First-principles data

compound & system & theory & remark & result \\
\hline
gaseous Nb(NtBu)Cl3⁻ & doublet, anion of: (tert-butylimido)trichloroniobium & ωB97X-D3(BJ) & - & d(Nb–N) 1.750 Å; min. Nb-Cl distance (centre to ligand) 2.398 Å; max. central atom-ligand distance d(Nb-Cl) 2.407 Å; minimum bond angle θ(Cl–Nb–Cl) 95 degrees; maximum Cl-Nb-Cl angle 115 degrees; narrowest Cl–Nb–N angle 106 degrees \\
intermediate structure of parallel bilayer WS$_2$ halfway between the AbA BcB and AbA CaC configurations & stacking sequence read from the bottom up, capital letters denote anions & RPA@PBEsol on r2SCAN+rVV10 geometries & not checked against measurements; sensitive to the layer spacing, which this method didn't relax & stacking energy relative to AbA BcB 12.81 meV per unit cell \\
monoclinic (P21/c) Hf0.5Zr0.5O2 with B on 12.5% of the cation sites and compensating vacancies on 3.12% of the O sites & stress-free, one quasi-random Hf14Zr14B4O62 cell & r2SCAN+rVV10 & - & effective number of nearest neighbors of O 2.9; d$_{mean}$(O), bond length 1.977 Å \\
titanium-doped Hf$_{0.5}$Zr$_{0.5}$O$_2$ in the polar Pca2_1 phase, Ti on 12.5% of cation sites & (001) growth plane, +2% biaxial strain, disorder represented by a single quasi-random Hf$_{14}$Zr$_{14}$Ti$_4$O$_{64}$ supercell & r2SCAN+rVV10 & - & effective number of nearest neighbors of Ti 5.5; d$_{mean}$(Ti), bond length 1.985 Å; effective number of nearest neighbors of Hf 6.4; d$_{mean}$(Hf), bond length 2.128 Å; effective number of nearest neighbors of Zr 6.4; d$_{mean}$(Zr), bond length 2.143 Å \\
CCHCCHO on Mo(321) & - & r2SCAN+rVV10//rev-vdW-DF2 & the same calculation in rev-vdW-DF2 missed its lab check & E$_{form}$ (ref. CH$_4$(g), H$_2$O(g), H$_2$(g)) 3.00 eV \\
cubic diindium trioxide & Al$_{In}$ center, In site with S$_6$ symmetry, charge state +2, free-carrier scattering neglected, defect concentration 1 × 10²⁰ cm⁻³ & r2SCAN + T-matrix and Boltzmann transport & this method missed its lab check on dopants that give free carriers; the defect's scattering is probably a little low & relative lowering of the 300 K lattice thermal conductivity 27 %; thermal resistivity increment ΔW (300 K) 28 m K/kW \\
rutile cell of 8 TiO$_2$ formula units with substitution of 1 Al for Ti and 1 F for O & most energetically favorable configuration examined, (001) film with -2% biaxial misfit strain, symmetry Cm & r2SCAN+rVV10 & not checked against measurements & average bond length at the Al sites 1.889 Å; length of the shortest bond to any aluminum atom 1.882 Å; effective number of neighbours coordinating aluminum 6; maximum deviation of aluminum from its ideal crystallographic position 0.03 Å; average bond length at the Ti sites 1.931 Å; length of the shortest bond to any titanium atom 1.798 Å \\
gas-phase reaction Hf(NEtMe)4 → Hf(NHMe)(NEtMe)3 + C2H4 & - & PBE0-D3(BJ) & - & size of the imaginary frequency along the reaction coordinate at the transition state 1021 cm-1; d$_{TS}$(C-H), breaking bond 1.699 Å; d$_{TS}$(N-C), breaking bond 1.538 Å; N···H separation in the TS structure for the nascent bond 1.155 Å \\
gas-phase dissociation SiMe2I → SiMe2 + I & - & PBE0-D3(BJ)//ωB97X-D3(BJ) & not checked against measurements & bond cleavage energy at 0 K 2.60 eV \\
trimethylsilylated α-cristobalite SiO$_2$(101) (2.4 OSiMe3/nm², 2.4 OH/nm²) & Ta atom (bonded to 5 Cl, and to O of the surface) of intact adsorbed TaCl5, at a coverage of 0.61/nm² & r2SCAN on r2SCAN+rVV10 geometries & one of several forms of this termination; less sure, as electrons probably drifted into a level that the hole pulls down & final-state partial charge on Ta from Bader analysis, including the charge of the core hole 2.25 e; gain in QTAIM electron population of the adsorbate due to the core hole (exaggerates the charge transfer) 0.23 \\
Mo(NH)(CO)3* → Mo(CO)3* + NH* on the Mo/N-terminated β-Mo2N(001) surface & - & rev-vdW-DF2 & - & d$_{TS}$(Mo-N), breaking bond 3.05 Å; ν‡ (magnitude of the imaginary frequency, fixed slab) 243 cm-1; net atomic Bader charges summed over the adsorbate in the transition state -2.06 e; ΔZPE‡ (forward) -0.04 eV \\
the gas-phase dissociative electron attachment e⁻ + MoCpMe2 → MoMe2 + Cp⁻ & - & ωB97M-V//ωB97X-D3(BJ) & not checked against measurements; a ground state's spin is unsure & reaction threshold energy from thermochemistry at 0 K 1.56 eV \\
amorphous In-Zn oxide (In:Zn = 1:3) & Zn atom (bonded to 5 O; 1.97 Å from the defect) at an O vacancy holding one H (charge +1; as H on metal; the missing O was bonded to 1 In and 3 Zn; nearest metals In at 1.9 Å, Zn at 2.0 Å, Zn at 2.0 Å, Zn at 2.3 Å and Zn at 3.4 Å) & LAK on r2SCAN geometries & such values missed their lab check; a learned potential made the glass; includes a lasting rearrangement of the glass & QCC C_Q for Zn-67 16.5 MHz \\
amorphous Si$_3$N$_4$ with NH$_2$ and NH surface densities of 4.3 and 4.3 nm⁻² & etch step (*N)2(*NH)Si(NH2) + H2O(g) → (*N)2(*NH)Si(OH) + NH3(g) (H2O replacing NH2), at the silicon atom originally bound to nitrogen at 1.71, 1.71, 1.81 and 1.85 Å, with the 1.71 Å bond being cleaved, 1.16 nm² slab model & r2SCAN+rVV10 & not checked against measurements; one patch of a glass that a learned potential made; one site of one small amorphous model; the surface is metastable, as it has a lower form & initial-state adsorption energy E$_{ad}$ (negative for binding) -0.49 eV; ΔE$_{rxn}$ (separated reactants → separated products, best site found) -0.66 eV \\
gallium mononitride (GaN) & F$_{i}$ center, charge +1, C1 symmetry, local vibrational mode: the highest of 2, mainly a stretch of N-F & HSE06 at r2SCAN's lattice & may lie within the host's longitudinal optical band & ω$_{harm}$ 887 cm-1 \\
In-substituted polar orthorhombic ZrO$_2$ with In on 6.25% of cation sites and 1.56% of the O sites vacant to compensate it & σ = 0, single SQS configuration, Zr$_{30}$In$_2$O$_{63}$ & DFT-HSE06 & not checked against measurements & mean optical dielectric constant 4.63 \\